Simulation summary

At the r2SCAN level, Mn5Ir intermetallic in Cmmm, no. 65 shows a maximum ρλ over the transport axes of 39.6 ×10⁻¹⁶ Ω m² and a current spin polarisation P of 0.0 %. According to r2SCAN, In15GaSn4 in P4/mmm has a maximum ρλ over the transport axes of 10.3 ×10⁻¹⁶ Ω m². According to r2SCAN, LaSc5Ir4 intermetallic in P4/mmm, no. 123 has a maximum ρλ over the transport axes of 101 ×10⁻¹⁶ Ω m². According to r2SCAN+rVV10, Ca5Bi2As2 in Cmce has a maximum ρλ over the transport axes of 84.5 ×10⁻¹⁶ Ω m². According to r2SCAN, Ni3Ga intermetallic in I4/mmm, no. 139 has a maximum ρλ over the transport axes of 9.13 ×10⁻¹⁶ Ω m² and a current spin polarisation P of 50 %. At the r2SCAN+rVV10 level, RhIrBi6 intermetallic in C2/m, no. 12 shows a maximum ρλ over the transport axes of 243 ×10⁻¹⁶ Ω m². At the r2SCAN level, the thulium sulfide Tm5S7 in C2/m, no. 12 shows a maximum ρλ over the transport axes of 295 ×10⁻¹⁶ Ω m². At the r2SCAN level, V5W4Ru intermetallic in P4/mmm, no. 123 shows a maximum ρλ over the transport axes of 12.8 ×10⁻¹⁶ Ω m². At the r2SCAN level, Sc3Cu2Ga4 intermetallic in C2/m, no. 12 shows a maximum ρλ over the transport axes of 23.0 ×10⁻¹⁶ Ω m². According to r2SCAN, the uranium cobalt boride UCo4B4 in P42/nmc, no. 137 has a maximum ρλ over the transport axes of 44.1 ×10⁻¹⁶ Ω m² and a current spin polarisation P of -45 %. At the r2SCAN level, HfZrFe intermetallic in C2/m, no. 12 shows a maximum ρλ over the transport axes of 38.4 ×10⁻¹⁶ Ω m². At the r2SCAN level, the hafnium niobium carbide Hf4NbC5 in R-3m, no. 166 shows a maximum ρλ over the transport axes of 23.2 ×10⁻¹⁶ Ω m². At the r2SCAN level, the uranium cobalt germanide UCo6Ge6 in P6/mmm, no. 191 shows a maximum ρλ over the transport axes of 42.2 ×10⁻¹⁶ Ω m² and a current spin polarisation P of -12 %. According to r2SCAN, TiPt4Zn2Ga intermetallic in P4/mmm, no. 123 has a maximum ρλ over the transport axes of 194 ×10⁻¹⁶ Ω m². According to r2SCAN+rVV10, the niobium ruthenium telluride NbRuTe4 in Pmn21, no. 31 has a maximum ρλ over the transport axes of 129 ×10⁻¹⁶ Ω m². At the r2SCAN level, TmMn2 intermetallic in P63/mmc, no. 194 shows a maximum ρλ over the transport axes of 57.0 ×10⁻¹⁶ Ω m².